{"compound": "amorphous In-Ga-Zn oxide (In:Ga:Zn = 1:3:2)", "system": "O atom (bonded to 3 Zn; to 1 Ga and 3 Zn without the defect; 2.33 Å from the defect) at an O vacancy (charge +2; the missing O was bonded to 1 Ga and 2 Zn; nearest metals Zn at 2.4 Å, Zn at 2.6 Å, Ga at 2.8 Å, Ga at 3.4 Å and Ga at 3.4 Å)", "method": "r²SCAN", "remark": "such values missed their lab check; a learned potential made the glass", "oxygen-17 quadrupolar coupling C_Q [MHz]": 5.37, "asymmetry ηQ of the quadrupole coupling tensor": 0.28}
{"compound": "underdense amorphous InGaZnO4 of density 4.75 g/cm³", "system": "O atom (bonded to 1 In, 2 Ga and 1 Zn; to 1 In, 1 Ga and 1 Zn without the defect; 2.94 Å from the defect) at interstitial H (charge -1; as H on metal; nearest metals In at 1.7 Å, Zn at 3.2 Å, Ga at 3.4 Å, Ga at 3.7 Å and Zn at 3.8 Å)", "method": "LAK on r2SCAN geometries", "remark": "such values missed their lab check; a learned potential made the glass; usually not the lowest form at this charge; the sign means little, as η is near 1", "oxygen-17 quadrupolar coupling C_Q [MHz]": -2.82}